According to GGA-PBE, NbSnPb₂O₆ in P4/mmm, tetragonal (at 12 GPa) has a density of electronic states g(E) within roughly 0.2 eV on either side of the Fermi level of 0.496 states/eV per atom.

According to rev-vdW-DF2, PbCdTe2 in P-6m2 (at 3 GPa) has a density of electronic states g(E) within roughly 0.2 eV on either side of the Fermi level of 0.468 states/eV per atom.

At the LAK level, LaMg4Si3 in P4/mmm shows a density of electronic states g(E) within roughly 0.2 eV on either side of the Fermi level of 0.276 states/eV per atom.

According to GGA-PBE, Sr2HfRuO6 in I4/m has a density of electronic states g(E) within roughly 0.2 eV on either side of the Fermi level of 0.267 states/eV per atom, a spin polarization near EF of -98.47 % and a maximum site-projected spin moment of 1.211 μB.

According to r²SCAN, MoNb₃N₄ in Pmm2, orthorhombic (+3% uniaxial strain along [010]) has a density of electronic states g(E) within roughly 0.2 eV on either side of the Fermi level of 0.289 states/eV per atom, an E(ε) − E(0) of 20.46 meV/atom and an axial stress under uniaxial loading (tensile positive) of 20.27 GPa.

At the GGA-PBEsol level, NbWO4 in Cmmm (-1.6% uniaxial strain along [100]) (remark: doubtful: the average over energy may be far from the value at the Fermi level itself, and can even change the other way) shows a density of electronic states g(E) within roughly 0.2 eV on either side of the Fermi level of 0.471 states/eV per atom.

At the r2SCAN+rVV10 level, NbTaTiC₃ in I4mm, tetragonal (-0.5% uniaxial strain along [110]) shows a density of electronic states g(E) within roughly 0.2 eV on either side of the Fermi level of 0.317 states/eV per atom.

At the optB88-vdW level, ordered ZrTa₀.₅Nb₀.₅Si₂ in P2/m, monoclinic (+2% biaxial strain in the (100) plane, other dimensions held) shows a density of electronic states g(E) within roughly 0.2 eV on either side of the Fermi level of 0.617 states/eV per atom.

According to LAK, PdPtSbI in P3m1 has a density of electronic states g(E) within roughly 0.2 eV on either side of the Fermi level of 0.425 states/eV per atom and a mean carrier speed at the Fermi energy of 4.621 10⁵ m/s.

At the r²SCAN level, TiWO₄ in Cmmm, orthorhombic (at 4 GPa) shows a density of electronic states g(E) within roughly 0.2 eV on either side of the Fermi level of 0.576 states/eV per atom.

At the LAK level, Heusler GaNi₂Ti shows a density of electronic states g(E) within roughly 0.2 eV on either side of the Fermi level of 0.801 states/eV per atom and a mean carrier speed at the Fermi energy of 2.956 10⁵ m/s.

According to GGA-PBEsol, VNb₄N₅ in I4/mmm, tetragonal (+2% biaxial strain in the (100) plane) has a density of electronic states g(E) within roughly 0.2 eV on either side of the Fermi level of 0.537 states/eV per atom, a spin polarization near EF of 17.65 %, a maximum site-projected spin moment of 0.962 μB, an E(ε) − E(0) of 11.53 meV/atom and an average in-plane normal stress (+ tensile, − compressive) of 9.030 GPa.

According to r²SCAN, MnFeCo3Ni3 in P-4m2 (-2% biaxial strain in the (001) plane) has a density of electronic states g(E) within roughly 0.2 eV on either side of the Fermi level of 0.561 states/eV per atom, a spin polarization near EF of -44.24 %, a maximum site-projected spin moment of 3.572 μB, an E(ε) − E(0) of 8.403 meV/atom and an average in-plane normal stress (+ tensile, − compressive) of -6.301 GPa.

At the GGA-PBEsol level, Al₄Ni₃Pt in Pm, monoclinic (+3% uniaxial strain along [010], other dimensions held) shows a density of electronic states g(E) within roughly 0.2 eV on either side of the Fermi level of 0.366 states/eV per atom, an E(ε) − E(0) of 9.552 meV/atom and an axial stress under uniaxial loading (tensile positive) of 7.930 GPa.

According to DFT-LDA, B32 CdLi has a density of electronic states g(E) within roughly 0.2 eV on either side of the Fermi level of 0.341 states/eV per atom and a mean carrier speed at the Fermi energy of 9.996 10⁵ m/s.

At the RPBE level, TiSb in P63/mmc shows a density of electronic states g(E) within roughly 0.2 eV on either side of the Fermi level of 0.678 states/eV per atom.